Computed values

| compound | symmetry | case | theory | remark | result |
|---|---|---|---|---|---|
| gaseous NbFCl4 | - | name: tetrachlorofluoroniobium | ωB97X-D3(BJ) | - | zero-point energy 0.213 eV; lowest harmonic wavenumber 65 cm-1; highest harmonic wavenumber 672 cm-1 |
| bare (0001) face of ruthenium | - | reaction Hf(NMe2)4 → C8H23HfN4* + H* (by C-H scission; Hf(NMe2)4 = tetrakis(dimethylamido)hafnium) at a full inhibitor layer of 1,3-dimethylimidazol-2-ylidene (bound by IMe → C5H7N2* + ½ H2; 3.8 per nm²), A = 1.57 nm² per cell | r²SCAN+rVV10 | - | reacting C-H distance at the transition state 1.89 Å; reacting H-Ru distance at the transition state 1.86 Å; reacting C-Ru distance at the transition state 3.65 Å |
| 5-layer stack of BN in Ab Ca Ac Ba Ab stacking | - | stacking notation starts at the bottom, capitals mark anions | rev-vdW-DF2 | not checked against measurements | valence band maximum relative to the vacuum above -6.040 eV; conduction band minimum relative to the vacuum above -1.931 eV |
| interstitial C at the coincidence interface of B20 CoSi(001) with two sheets of graphene | - | one solute atom in 0.77 nm², cells matched 4:15 at the surfaces, in-plane twist 15°, graphene strains 0.8% and -3% | r²SCAN+rVV10 | not checked against measurements; an idealized interface, with no sites tried inside the graphene; may not be fully relaxed; the host has moments that may be an artifact; the interface was relaxed in a higher electronic state | segregation energy from an interstitial site in bulk CoSi (negative if bound) (most stable site) -2.62 eV |
| amorphous Hf0.5Zr0.5O2/amorphous SiO2 heterostructure | - | Zr atom (bonded to 7 O at 2.04 to 2.79 Å; 3.7 Å into the amorphous Hf0.5Zr0.5O2 from the interface) in a stack | r²SCAN ΔSCF on HSE06 geometries | atoms' shifts narrowly missed their lab check; one small model of the interface | core-level Zr 3d binding-energy shift (relative to the mean line inside the amorphous Hf0.5Zr0.5O2) 0.38 eV |
| Si/Ti-terminated Ti5Si3(0001) with adsorbed SiI | - | - | optB88-vdW//rev-vdW-DF2 | the same calculation in rev-vdW-DF2 missed its lab check; the program warned about an electronic state | formation energy (against SiH4(g), HI(g) and H2(g)) -1.95 eV |
| WOCl4 adsorbed on the Si-terminated (112) surface of tetragonal WSi2 | - | - | r²SCAN+rVV10//rev-vdW-DF2 | the same calculation in rev-vdW-DF2 missed its lab check on binding energies; some starts fell apart, so it may be short-lived | harmonic free energy of adsorption at 10 Pa (200 °C) -1.19 eV; harmonic free energy of adsorption at 10 Pa (300 °C) -0.91 eV; harmonic free energy of adsorption at 10 Pa (400 °C) -0.64 eV |
| bare RuAl(110) surface | - | C atom (bonded to F, and to 2 Ru of the surface) of intact adsorbed CF, areal coverage of 1.00 per square nanometer | r²SCAN ΔSCF on r²SCAN+rVV10 geometries | its lab check passed, but had no case like this; at best metastable, as a reacted form is lower | core-level C 1s binding energy (from the Fermi level, calibrated to one measured line) 285.49 eV |
| H2O on O-precovered Mo(110) (8.0 O/nm²) | - | in-plane cell area 1.12 nm² | optB88-vdW//rev-vdW-DF2 | the same calculation in rev-vdW-DF2 missed its lab check on clean surfaces | adsorption energy (negative if bound) -0.82 eV; change in adsorption energy from the clean surface (positive if weaker) -0.13 eV |
| dissociative electron attachment to gas-phase SiH3(NCO) forming NCO⁻ and SiH3 | - | - | CCSD(T)//ωB97X-D3(BJ) | not checked against measurements | thermochemical threshold energy at 0 K 1.38 eV |
| one cesium atom on an unsupported, defect-free monolayer of 1T-HfSe2 | - | adsorbed state, relaxed | r²SCAN+rVV10 | - | Bader charge of Cs 0.89 e; shortest Cs-Se distance 3.47 Å |
| InAs | F-43m | Bi on As's site at the antiphase boundary on (110), after sliding sideways from the ideal structure, charge 0 | PBEsol on r²SCAN geometries | not checked against measurements; the reference site may not be converged | segregation energy (on the site nearest the fault plane, negative if bound) -0.215 eV |
| orthorhombic Pt5Ti3 | Ibam | at the r2SCAN equilibrium geometry, lattice constants ordered a < c < b | r²SCAN + Boltzmann transport with a constant mean free path | this method missed its lab check | apparent carrier density from the size of the mean Hall coefficient at 295 K 3.75 ×10²² cm⁻³; Hall mobility at 295 K per nm of mean free path 0.805 cm²/(V s) |
| methylated a-SiO2 slab modeling SiOCH, bearing 2.8 Si-CH3 groups and 1.4 OH groups per nm² | - | full inhibitor layer of butyltrihydroxysilane (bound by Si(nBu)(OH)3 → SiC4H11O3* + H*, opening a bond of the surface), surface cell area 1.45 nm², 2.8 molecules nm⁻² | optB88-vdW//r²SCAN+rVV10 | r2SCAN+rVV10 missed its lab check on layers' densities and losses; one patch of a glass that a learned potential made; the slab may have a lower form | mean reaction energy per molecule -1.84 eV; reaction energy of putting back the most weakly held molecule -1.88 eV |
| cubic InSb | F-43m | Al substituting for In at an intrinsic stacking fault (ISF) on (111), net charge 0 e | r²SCAN (VASP) | not checked against measurements | segregation energy (on the site nearest the fault plane, negative if bound) 0.014 eV; segregation energy (on the lowest site near the fault, negative if bound) 0.003 eV |
| cubic NbC | Fm-3m | Cu incorporated on the Nb sublattice (Cu_Nb) | optB86b-vdW on r²SCAN geometries | not checked against measurements | solution energy (against bulk Cu and bulk Nb) 4.50 eV |
| (111) surface of gold carrying 0.9 Br per nm² on the terrace | - | etch step *Au + *Br → AuBr(g) (the Au is an adatom, and takes Br from the terrace), surface area of 1.16 nm² per cell | r²SCAN+rVV10 | not checked against measurements; a higher saddle may lie on the way; another form of the site takes a further ligand with no barrier; the saddle may be that of another motion | activation barrier 0.00 eV; reverse barrier (from the adsorbed products) 0.26 eV; overall barrier (largest rise from any state to a later one, desorption included) 2.84 eV |
| amorphous InGaZnO4 | - | In atom (bonded to 6 O; 3.44 Å from the defect) at interstitial H (charge +1; as a hydroxyl; nearest metals In at 2.5 Å, Ga at 2.6 Å, Ga at 2.7 Å, Zn at 2.7 Å and In at 3.0 Å) | r2SCAN | such values missed their lab check, which had only other elements; a learned potential made the glass | quadrupole coupling C_Q of ¹¹⁵In 164 MHz; field-gradient asymmetry η 0.80 |
| W(CH3)(ads) → W(CH2)(ads) + H(ads) on the W(110) surface | - | - | rev-vdW-DF2 | this method missed its lab check | activation barrier from the adsorbed reactant 0.39 eV |
| SiH2I2 on CsCl-structured RuSi(110), mixed Ru/Si termination | - | - | detailed balance with unit sticking on RPBE//rev-vdW-DF2 | the same calculation in rev-vdW-DF2 missed its lab check on binding energies | log10 of the desorption rate constant in s⁻¹ (200 °C) 8.8; log10 of the desorption rate constant in s⁻¹ (300 °C) 10.2; log10 of the desorption rate constant in s⁻¹ (400 °C) 11.2 |
| Si2H6 adsorbed on H-terminated Si(110), with one H on each top Si atom | - | intact molecule, surface coverage 0.80 nm^-2 | rev-vdW-DF2//r²SCAN+rVV10 | not checked against measurements | adsorption energy (negative if bound) -0.25 eV |
| non-crystalline SiOₓ of composition x = 1.5 (Si44O66 cell) | - | reaction Si-O + H2O → Si-OH + H-O of one molecule with one Si-O bond, for one representative 1.64 Å Si–O bond, attacked Si coordinated by 4 O, leaving O by 2 Si, Si–O–Si angle 124° | transition-state theory on r²SCAN+rVV10 | not checked against measurements; the glass is a bond-switching model; may be several orders of magnitude too high; the highest of 2 saddles; a higher saddle may lie on the way; no tunnelling or back reaction | log10 of the rate constant in s⁻¹ (once the molecule is beside the bond, 25 °C) -22.1; log10 of the rate per bond in s⁻¹ (in equilibrium with the gas at 1 bar, 25 °C) -22.1 |
| a Se vacancy with added F near the interface of amorphous HfO2 on monolayer WSe2 | - | 1.6 Å into the monolayer WSe2 from interface 1 | HISS | one site in one model; a metastable level in HSE06; the same calculation in HSE06 missed its lab check | transition level above valence band of monolayer WSe2 (+1/0) 0.73 eV |
| SiH2CH3 adsorbed on the (10-12) facet of TaSi2 with Si as the terminating layer | - | - | rev-vdW-DF2 | this method missed its lab check | formation energy (against CH4(g), SiH4(g) and H2(g)) -0.83 eV |